Computed values

1. orthorhombic palladium monosilicide: WC energy of formation -0.6 eV per atom [experiment: formation enthalpy -57.7 kJ/mol (298 K)]
2. ZrPtSi2 (zirconium platinum silicide) in Pmma, no. 51: DFT-LDA energy of formation -0.7 eV per atom
3. HgZnTe2 in R3m: PET-MAD-S 1.6 (machine-learned potential) energy of formation -0.4 eV per atom
4. YSc5N6 (yttrium scandium nitride) in Cmmm, no. 65: r2SCAN meta-GGA energy of formation -2.1 eV per atom
5. Zr2Ti3MoN6 (zirconium titanium molybdenum nitride) in Cm, no. 8: PBEsol+SOC (remark: doubtful: it includes the strain energy of another functional's geometry) energy of formation -1.6 eV per atom
6. GaAl7P2As6 in Imm2, no. 44: DFT (PBEsol) energy of formation -0.4 eV per atom
7. Mn2AlAs (manganese aluminum arsenide) in P2_1, no. 4: DFT (PBEsol) (remark: doubtful: it includes the strain energy of another functional's geometry) energy of formation -0.2 eV per atom
8. CsKPdBr4 in Pmmm: PET-OMAD-S (machine-learned potential) energy of formation -1.3 eV per atom
9. Rb-Ba compound RbBa3 in P6_3/mmc, no. 194: DFT-LDA energy of formation 0.1 eV per atom
10. CsCl-type OsZr: PET-MAD-S 1.6 (machine-learned potential) energy of formation -0.6 eV per atom
11. BiTaS4 (bismuth tantalum sulfide) in Cm, no. 8, 2D sheet, 1L: DFT (PBE) (remark: doubtful: it includes the strain energy of another functional's geometry) energy of formation -0.5 eV per atom
12. MgZnSi2O6 in C2/c: DFT (PBEsol) energy of formation -2.6 eV per atom
13. CoCuO4 in Cmmm: revPBE (remark: doubtful: it includes the strain energy of another functional's geometry) energy of formation -0.3 eV per atom
14. Cs2AgAuO2 in Fmmm: DFT (PBEsol) energy of formation -0.8 eV per atom
15. Nb2Al2Sr3BaO12 in I4mm, no. 107: rSCAN (remark: doubtful: it includes the strain energy of another functional's geometry) energy of formation -3.3 eV per atom
16. InGaP2 (indium gallium phosphide) in P3m1, no. 156: r2SCAN meta-GGA energy of formation -0.4 eV per atom
17. rock-salt MgSe in Fm-3m: MACE-MPA-0+D3(BJ) (machine-learned potential) energy of formation -1.3 eV per atom [experiment: formation enthalpy -272.3 kJ/mol (rocksalt, 298 K)]
18. lutetium tantalate in P2/c, no. 13: DFT (PBEsol) (remark: doubtful: it includes the strain energy of another functional's geometry) energy of formation -3.4 eV per atom
19. MnFeSSe in Pmm2: rVV10 (remark: doubtful) energy of formation -0.4 eV per atom
20. chromium tribromide, 2D sheet: WC (remark: doubtful: it includes the strain energy of another functional's geometry) energy of formation -0.9 eV per atom
21. HfZr7O16 (hafnium zirconium oxide) in P1, no. 1: DFT (PBE) (remark: doubtful: it includes the strain energy of another functional's geometry) energy of formation -3.4 eV per atom
22. Ga2SeS in P3m1, no. 156, 2D sheet, 1L: PBE+D3 energy of formation -0.6 eV per atom
23. Li4CaB2O6 in Pnnm: MACE-MPA-0+D3(BJ) (machine-learned potential) energy of formation -2.7 eV per atom
24. Hf3La2CN4 in R-3m, no. 166: PET-MAD-S 1.6 (machine-learned potential) energy of formation -1.7 eV per atom
25. YSc2AlN4 in Pmm2: DFT (PBEsol) energy of formation -1.7 eV per atom
26. CsRbLi4I6 (cesium rubidium lithium iodide) in C2/m, no. 12: DFT (PBE) energy of formation -1.4 eV per atom
27. LiSi2N3 in Cmc2_1, no. 36: DFT (PBE) energy of formation -1.2 eV per atom
28. Nb3C2N in P6_322, no. 182: PET-OMAD-S (machine-learned potential) energy of formation -0.9 eV per atom
29. Ga4InAs2P3 in P1, no. 1: PET-OMat-S+D3(BJ) (machine-learned potential) energy of formation -0.3 eV per atom
30. SnGeSe2 in P2_1/m, no. 11: PET-OMAD-S (machine-learned potential) (remark: doubtful: it includes the strain energy of another functional's geometry) energy of formation -0.3 eV per atom
31. AlGa4P2As3 in Cm, no. 8: r2SCAN meta-GGA energy of formation -0.5 eV per atom
32. ScAuGe (scandium gold germanide) in F-43m, no. 216: PBE+rVV10L (remark: doubtful: it includes the strain energy of another functional's geometry) energy of formation -0.7 eV per atom